First-principles data

When the 121Sb Mössbauer spectrum of Y6Sb2AsTe3 (space group C2/m, no. 12) is calculated with r2SCAN+rVV10, the δIS (Sb, rel. to InSb) is 1.70 mm/s, the quadrupolar coupling constant at the Sb nucleus is -0.71 mm/s, the Vzz(Sb) is 1.62 ×10²¹ V/m² and the Sb quadrupolar asymmetry parameter ηQ is 0.80.